Within hybrid DFT (HSE06), fluorine incorporated in place of oxygen in an amorphous oxide of In, Ga and Zn in the atomic ratio 5:1:6 (O site originally coordinated by three In at 2.14, 2.20 and 2.21 Å, Fermi level at the CBM, relative to ½F2 and ½O2) (remark: a learned potential made the glass; not checked against measurements; one site in one model) is found to have a formation energy of the defect in the +1 charge state of -1.69 eV.
Within RPBE//rev-vdW-DF2, AlH(CH3) adsorbed on Al-terminated θ-CuAl2(001) precovered with 15.7 Al per nm² (1.46 nm² cell) (remark: the same calculation in rev-vdW-DF2 missed its lab check on clean surfaces) is found to have a reaction energy for formation from Al(s) and CH4(g) of 0.47 eV and a ΔE_ads relative to the clean surface (positive = weaker adsorption) of 0.24 eV.
Within RPBE//rev-vdW-DF2, Ru(CH3C(CH)CHC(CH2)CH3) on the Ru(10-15) surface (remark: the same calculation in rev-vdW-DF2 missed its lab check) is found to have a ΔEf (vs. Ru(s), CH4(g), H2(g)) of 6.51 eV.
Within RPBE//rev-vdW-DF2, B adatom on Ir(211) (remark: the same calculation in rev-vdW-DF2 missed its lab check) is found to have an energy of formation from BH3(g) and H2(g) of -1.94 eV.
Within RPBE//rev-vdW-DF2, CHCHCHCCH on a NiSi(010) surface terminated by both Ni and Si atoms (indexed with b < a < c) (remark: the same calculation in rev-vdW-DF2 missed its lab check) is found to have an energy of formation from CH4(g) and H2(g) of 6.68 eV.
oxygen interstitial defect in amorphous In-Ga-Zn oxide of metal composition In:Ga:Zn = 2:1:3 (at a site where it rests at charge 0 as a peroxide ion, with O bonded to Zn at 1.95 Å, Zn at 2.13 Å, In at 2.24 Å, and O bonded to Zn at 2.02 Å, Ga at 2.16 Å, Zn at 2.47 Å, Fermi level at the conduction band minimum, against ½O2) was studied in DD-PBE0 (remark: a learned potential made the glass; not checked against measurements, and a related check on crystals missed; one site in one model), where its formation energy of the defect in the 0 charge state equals 0.81 eV.
low-density a-InGaZnO4 (5.24 g/cm³) with interstitial O (at a site where it rests at charge 0 as a peroxide ion, with O bonded to Ga at 1.93 Å, In at 2.28 Å, and O bonded to Zn at 1.96 Å, In at 2.22 Å, Fermi level at the conduction band minimum, against ½O2) was studied in HSE06 (relaxed in HSE06) (remark: a learned potential made the glass; not checked against measurements, and a related check on crystals missed; one site in one model; a lower form of another sort isn't counted), where its formation energy of the defect in the -1 charge state equals 0.51 eV.
the CCHCHCHCCH2CH2CO adsorbate on Rh(211) was studied in r²SCAN+rVV10//rev-vdW-DF2 (remark: the same calculation in rev-vdW-DF2 missed its lab check; the slab's lower magnetic state isn't used), where its formation energy w.r.t. CH4(g) + H2O(g) + H2(g) equals 7.49 eV.
Within HISS, N on O's site in amorphous In2O3 (at an O site originally bonded to In at 2.12 Å, In at 2.15 Å, In at 2.17 Å, In at 2.47 Å, Fermi level at the conduction band minimum, against ½N2 and ½O2) (remark: a learned potential made the glass; not checked against measurements, and a related check on crystals missed; one site in one model; includes a lasting rearrangement of the glass) is found to have a formation energy of the defect in the +1 charge state of 5.10 eV.
an interstitial O2 molecule in amorphous In-Ga-Zn oxide (In:Ga:Zn = 2:1:2) (at a site beside a void where it rests at charge 0 as a triplet O2 molecule, with O bonded to Zn at 2.45 Å, and O bonded to no metal, Fermi level at the conduction band minimum, against O2 gas) was studied in DFT (r2SCAN) (remark: a learned potential made the glass; not checked against measurements, and a related check on crystals missed; without dispersion; one site in one model), where its formation energy of the defect in the -1 charge state equals 0.70 eV and its formation energy of the defect in the -2 charge state equals 0.59 eV.
CH adspecies on the Si termination of Mo3Si(110) was studied in optB88-vdW//rev-vdW-DF2 (remark: the same calculation in rev-vdW-DF2 missed its lab check), where its energy of formation from CH4(g) and H2(g) equals 1.32 eV.
Within RPBE//rev-vdW-DF2, the N(CH3)2 adsorbate on Mo(321) (remark: the same calculation in rev-vdW-DF2 missed its lab check) is found to have a formation energy w.r.t. CH4(g) + NH3(g) + H2(g) of 1.08 eV.
Within DFT (r2SCAN), fluorine incorporated in place of oxygen in an amorphous oxide of In, Ga and Zn in the atomic ratio 4:2:3 (site: O, original neighbors: Zn 1.92 Å, Zn 1.99 Å, Zn 2.00 Å, In 2.17 Å, Fermi level: CBM, reference states: ½F2 and ½O2) (remark: a learned potential made the glass; not checked against measurements; one site in one model) is found to have a formation energy of the defect in the +1 charge state of -1.25 eV.
Mo((CH3)3CN) adsorbed on Si-terminated hexagonal MoSi2(10-11) was studied in optB88-vdW//rev-vdW-DF2 (remark: the same calculation in rev-vdW-DF2 missed its lab check), where its formation energy (reference phases: Mo(s), CH4(g), NH3(g), H2(g)) equals 2.15 eV.
Within HISS, one added water molecule (whole or as two hydroxyls) in amorphous In-Ga oxide (In:Ga = 3:1) (at a site beside a void where it rests at charge 0 as two hydroxyls, with O bonded to Ga at 2.17 Å, In at 2.21 Å, In at 2.29 Å, and O bonded to In at 2.16 Å, In at 2.19 Å, In at 2.35 Å, Fermi level at the conduction band minimum, against water vapour) (remark: a learned potential made the glass; not checked against measurements, and a related check on crystals missed; without dispersion; one site in one model) is found to have a formation energy of the defect in the 0 charge state of -1.42 eV.
Within HISS, V_O near the a-Al2O3/bixbyite-In2O3(001) interface (1.9 Å into the amorphous Al2O3 from interface 1, at a site bonded to 3 Al, Fermi level at the VBM of bixbyite In2O3, against O2 molecules) (remark: one site in one model; includes a wider rearrangement of the stack; not converged with the cell's size; a lower structure may be missing; not checked against measurements) is found to have a formation energy, charge state +2 of -3.81 eV.
a single water molecule incorporated molecularly or as two hydroxyl groups in amorphous indium gallium zinc oxide (In:Ga:Zn = 5:1:3) (at a site beside a void where it rests at charge 0 as two hydroxyls, with O bonded to Zn at 1.93 Å, In at 2.14 Å, and O bonded to In at 2.18 Å, Zn at 2.22 Å, In at 2.25 Å, Fermi level at the conduction band minimum, against water vapour) was studied in DD-PBE0 (remark: a learned potential made the glass; not checked against measurements, and a related check on crystals missed; without dispersion; one site in one model), where its formation energy of the defect in the 0 charge state equals -0.54 eV.
Within RPBE//rev-vdW-DF2, atomic Si adsorbed on Co/Si-terminated CoSi(100) precovered with 7.7 O per nm² (1.17 nm² of surface per periodic cell) (remark: the same calculation in rev-vdW-DF2 missed its lab check on clean surfaces; the layer rearranges into a lower form than its reference; the layer has a lower arrangement that the search missed) is found to have an energy of formation from SiH4(g) and H2(g) of 0.16 eV and a ΔE_ads relative to the clean surface (positive = weaker adsorption) of 0.21 eV.
oxygen vacancy near the a-Al2O3/a-InGaZnO4 interface (distance to interface 2 = 1.4 Å, in a-Al2O3, Al coordination number 3, EF − E_VBM(a-InGaZnO4) = 0, μ from the O2 molecule) was studied in HISS (remark: one site in one model; not checked against measurements), where its formation energy, charge state +1 equals 3.82 eV and its formation energy, charge state 0 equals 7.12 eV.
CH2OH on the γ-TiAl(110) surface terminated by Al was studied in r²SCAN+rVV10//rev-vdW-DF2 (remark: the same calculation in rev-vdW-DF2 missed its lab check; the slab's lower magnetic state isn't used), where its formation energy w.r.t. CH4(g) + H2O(g) + H2(g) equals 1.17 eV.
A neutral silicon vacancy in TiSi2 in Fddd, No. 70 (chemical potentials bounded by the elemental phases or spontaneous vacancy formation, competing compounds not considered) was studied in PBEsol on r²SCAN geometries (remark: not checked against measurements), where its Ti-rich formation energy equals 1.91 eV and its Si-rich formation energy equals 2.91 eV.
Within r²SCAN+rVV10//rev-vdW-DF2, atomic nitrogen adsorbed on Al-terminated Al3Ti(110) (remark: the same calculation in rev-vdW-DF2 missed its lab check) is found to have an energy of formation from NH3(g) and H2(g) of -0.40 eV.
oxygen interstitial defect in amorphous In-Ga-Zn oxide of metal composition In:Ga:Zn = 1:2:1 (at a site where it rests at charge 0 as a peroxide ion, with O bonded to In at 2.14 Å, In at 2.20 Å, and O bonded to Zn at 2.01 Å, Zn at 2.21 Å, In at 2.25 Å, Fermi level at the conduction band minimum, against ½O2) was studied in DD-PBE0 (remark: a learned potential made the glass; not checked against measurements, and a related check on crystals missed; a single hole may be bound too weakly; one site in one model), where its formation energy of the defect in the -1 charge state equals 0.01 eV.
Al(C2H5)Cp adsorbed on Al/Co-terminated CoAl(110) was studied in r²SCAN+rVV10//rev-vdW-DF2 (remark: the same calculation in rev-vdW-DF2 missed its lab check; the slab's lower magnetic state isn't used), where its ΔEf (vs. Al(s), CH4(g), H2(g)) equals 4.73 eV.
Within optB88-vdW//rev-vdW-DF2, CH3N(C)CH2CH2NCH adsorbed on the Al/Ni termination of NiAl(110) (remark: the same calculation in rev-vdW-DF2 missed its lab check) is found to have a formation energy w.r.t. CH4(g) + NH3(g) + H2(g) of 6.14 eV.
CH3CH2CH* on Si-terminated TiSi(210) (cell axes b < c < a) was studied in r²SCAN+rVV10//rev-vdW-DF2 (remark: the same calculation in rev-vdW-DF2 missed its lab check), where its energy of formation from CH4(g) and H2(g) equals 1.79 eV.
Within hybrid DFT (HSE06), an N vacancy near the interface of Al2O3 on GaN(0001) (6.1 Å into the GaN from interface 2, the N face, (000-1), of GaN against Al2O3, at a site bonded to 4 Ga, Fermi level at the VBM of GaN, against N2 molecules) (remark: one site in one model; not converged with the cell's size; not checked against measurements) is found to have a formation energy, charge state +3 of -0.27 eV.
the CH3C(O)NC adsorbate on Co(0001) was studied in rev-vdW-DF2 (remark: this method missed its lab check), where its reaction energy of formation from gaseous CH4, NH3, H2O and H2 equals 3.48 eV.
interstitial H near the SiO2/4H-SiC interfaces on both polar faces (1.2 Å into the amorphous SiO2 from interface 1, the Si face, (0001), of 4H-SiC against SiO2, bonded to 1 C at charge +2, bonded to 1 Si at charge -1, Fermi level at the VBM of 4H-SiC, against H2 molecules) was studied in HISS (remark: one site in one model; not checked against measurements), where its formation energy, charge state +1 equals -2.62 eV and its formation energy, charge state 0 equals -0.69 eV.
CN adspecies on the Al termination of Al3Ta(110) was studied in rev-vdW-DF2 (remark: this method missed its lab check), where its formation energy w.r.t. CH4(g) + NH3(g) + H2(g) equals 2.27 eV.
the F_O defect in a-In-Ga-O (In/Ga = 1/5) (O site originally coordinated by three Ga at 1.83, 1.95 and 1.95 Å, Fermi level at the CBM, relative to ½F2 and ½O2) was studied in DFT (r2SCAN) (remark: a learned potential made the glass; not checked against measurements; one site in one model; in a larger cell the conduction band may take its electrons), where its formation energy of the defect in the -1 charge state equals 0.68 eV.
Within hybrid DFT (HSE06), an N vacancy near the interface of SiO2 on Si3N4 (5.8 Å into the amorphous Si3N4 from interface 1, at a site bonded to 3 Si, Fermi level at the VBM of amorphous Si3N4, against N2 molecules) (remark: one site in one model; includes a wider rearrangement of the stack; the carrier is trapped on other atoms nearby; not converged with the cell's size; not checked against measurements) is found to have a formation energy, charge state +2 of 1.92 eV.